Computed values

half-Heusler FeTaSb, under uniaxial strain of +3% in the [110] direction, other dimensions fixed by PBE => total energy per atom referenced to zero strain 13.22 meV/atom, uniaxial stress (tension positive) 7.902 GPa
barium calcium manganese oxide (BaCaMn2O6) in No. 187 by LDA (remark: doubtful: it includes the strain energy of another functional's geometry) => formation energy from the elements -2.64 eV/atom
Ti2AlC MAX phase in P63/mmc by r²SCAN => DOS within ~0.2 eV of E<sub>F</sub> 0.321 states/eV per atom
monoclinic DyTaO<sub>4</sub> (dysprosium orthotantalate) in P2/c, No. 13, under uniaxial strain of -3% in the [010] direction, other dimensions fixed by r2SCANh (remark: not the ground state) => calculated E<sub>g</sub> 3.91 eV
CsNaTe in P4/nmm by PBE => volume per atom 41.4 Å³ per atom
Ni3Au2Cd3 in Pmmm, -0.8% biaxial strain in the (001) plane by PET-OMAD-S (machine-learned potential) => volume per atom 15.0 Å³ per atom
tetragonal Sn<sub>2</sub>PbBaO<sub>6</sub> in P4/mmm, No. 123 by SevenNet-0 (machine-learned potential) (remark: without LO-TO splitting) => highest optical phonon frequency at Γ 674 cm-1
TaNbP2 in P1 by PBEsol => formation energy from the elements -1.06 eV/atom